Simulation summary

## α-cristobalite SiO$_{2}$(101) with a single-silanol density of 4.9 nm⁻², band of the bend of OH bonded to Hf (mixed with the torsion of OH bonded to Si; the higher in wavenumber of 2 such; one mode per cell) at the reacting site after the step O-Hf(C5H5)(OH)2* + H2O → O-Hf(OH)3* + CpH (earlier: HfCp(NMe2)3 binds at O-H and loses NMe2 as HNMe2, then H2O replaces the grafted group's NMe2 with OH, releasing HNMe2 (twice)), 1.6 nm² cell
rev-vdW-DF2 results
remark: such values missed their lab check in r2SCAN+rVV10; the product may have lower forms; less sure, as it couples to atoms that were held
harmonic wavenumber: 637 cm-1

## zinc-blende GaAs (F-43m), As on Ga's site next to B on Ga's site, charge +2, Cs symmetry, local vibrational mode: the 3rd highest of 3
PBEsol at r2SCAN's lattice results
harmonic wavenumber (64-site cell, one k-point): 439 cm-1

## Si(001)-2×1 surface without adsorbates, band of the Si-C stretch of CH3 bonded to Si (one mode per cell) at the reacting site after the step SiH3CH3(g) → SiH2CH3* + H* (at the two atoms of one dimer (bare Si and bare Si)), 2.4 nm² cell
rev-vdW-DF2 results
remark: the product may have lower forms
harmonic wavenumber: 688 cm-1

## aminated monoclinic HfO2(001), with 3.8 bridging NH2 and 3.8 bridging OH per nm², band of the bend of NH bonded to two Hf and Si (mixed with the Si-N stretch of NH bonded to two Hf and Si; rock of CH3 bonded to Si; the lower in wavenumber of 2 such; 2 modes per cell) at the reacting site after the step N-H* + SiMe3(NMe2) → N-SiMe3* + HNMe2, 1.1 nm² cell
PBEsol results
remark: such values missed their lab check in r2SCAN+rVV10; the product may have lower forms
harmonic wavenumber (intensity-weighted mean): 779 cm-1

## adsorbate-free Ir(111), band of the umbrella of CH3 bonded to Si (3 modes per cell) at the reacting site before the step Cl* + SiMe3* → SiMe3Cl (earlier: SiMe3Cl dissociates at its bond to Cl), 1.0 nm² cell
rev-vdW-DF2 results
remark: such values missed their lab check in r2SCAN+rVV10
harmonic wavenumber (intensity-weighted mean): 1225 cm-1

## 4H-SiC, Mg$_{Si}$-P$_{C}$ complex, 4H polytype, charge 0, Cs but nearly C3v symmetry, local vibrational mode: the 3rd highest of 4, mostly of atoms other than the defect's Mg, in a phonon gap
HSE06 at r2SCAN's lattice results
remark: its lab check passed, but had no case like this
harmonic wavenumber: 711 cm-1

## β-Si$_{3}$N$_{4}$(10$\bar{1}$0) surface terminated with 4.5 NH$_{2}$ and 4.5 NH per nm², band of the Si-N stretch of NH2 bonded to Hf and Si (mixed with the rock of NH2 bonded to Hf and Si; one mode per cell) at the reacting site after the step N-H* + HfCl4 → N-HfCl3* + HCl, 1.3 nm² cell
PBEsol results
remark: such values missed their lab check in r2SCAN+rVV10; the product may have lower forms
harmonic wavenumber: 709 cm-1

## bare surface of amorphous InGaZnO$_{4}$, band of the antisymmetric Zn-O stretch of O bonded to Al and two Zn (one mode per cell) at the reacting site after the step AlMe2* → AlMe* + Me* (earlier: AlMe3 monomer dissociates at its bond to Me), 1.2 nm² cell
r2SCAN+rVV10 results
remark: such values missed their lab check in r2SCAN+rVV10; one small patch, and a learned potential made the glass; the product may have lower forms
harmonic wavenumber: 492 cm-1
harmonic wavenumber with D in place of H: 469 cm-1

## hexagonal La2O3 (P-3m1), C on La's site, charge +1, at a 4-fold site of O, 4-fold site of O and a 4-fold site of O, C1 symmetry, local vibrational mode: the 3rd highest of 6, mostly of atoms other than the defect's C
PBEsol at r2SCAN's lattice results
remark: its lab check passed, but had no case like this; the structure may be metastable in r2SCAN
harmonic wavenumber: 1017 cm-1

## α-Al$_{2}$O$_{3}$(0001) (hydroxylated, bridging OH: 15.3 nm⁻²), band of the Al-O stretch of OH bonded to two Al (3 modes per cell) at the reacting site after the step O-H* + HfCl4 → O-HfCl3* + HCl, 1.4 nm² cell
PBEsol results
remark: such values missed their lab check in r2SCAN+rVV10; the product may have lower forms; less sure, as it couples to atoms that were held
harmonic wavenumber (intensity-weighted mean): 679 cm-1

## bare Ru(0001), band of the antisymmetric N-C stretch of CH3 bonded to N (mixed with the rock of CH3 bonded to N; one mode per cell) at the reacting site before the step NMe2* → MeN=CH2* + H* (earlier: NMe2 is adsorbed alone), 1.0 nm² cell
r2SCAN+rVV10 results
remark: such values missed their lab check in r2SCAN+rVV10
harmonic wavenumber: 1133 cm-1

## adsorbate-free Rh(111), band of the antisymmetric N-C stretch of CH3 bonded to N (mixed with the rock of CH3 bonded to N; the higher in wavenumber of 2 such; one mode per cell) at the reacting site before the step NMe2* + H* → HNMe2 (earlier: HNMe2 dissociates at a bond to H), 1.0 nm² cell
r2SCAN+rVV10 results
remark: such values missed their lab check in r2SCAN+rVV10
harmonic wavenumber: 1135 cm-1

## clean Si0.5Ge0.5(001)-2×1, band of the antisymmetric B-H stretch of BH2 bonded to Si (one mode per cell) at the reacting site after the step BH3(g) → BH2* + H* (at the two atoms of one dimer (bare Si and bare Si)), 2.5 nm² cell
rev-vdW-DF2 results
remark: the product may have lower forms
harmonic wavenumber: 2585 cm-1

## O-covered Mo(110) (2×1, 0.5 ML, threefold hollows), band of the symmetric C-H stretch of CH3 bonded to Si (3 modes per cell) at the reacting site after the step SiMe3(NMe2) → SiMe3* + NMe2*, 1.1 nm² cell
r2SCAN+rVV10 results
remark: such values missed their lab check in r2SCAN+rVV10; the product may have lower forms
harmonic wavenumber (intensity-weighted mean): 3010 cm-1
anharmonic wavenumber (Morse estimate): 2880 cm-1
harmonic wavenumber with D in place of H: 2163 cm-1

## cubic Y$_{2}$O$_{3}$ (Ia$\bar{3}$, cubic), N$_{O}$, charge +2, C1 symmetry, local vibrational mode: the only one, mainly a stretch of O-N
RPBE at r2SCAN's lattice results
remark: its lab check passed, but had no case like this
harmonic wavenumber: 997 cm-1

## quartz-type GeO$_{2}$, B$_{Ge}$, charge -1, C2 symmetry, local vibrational mode: the 3rd highest of 4, in a phonon gap
r2SCAN results
remark: its lab check passed, but had no case like this
harmonic wavenumber: 777 cm-1
harmonic wavenumber (¹⁰B in place of ¹¹B at the defect's B): 789 cm-1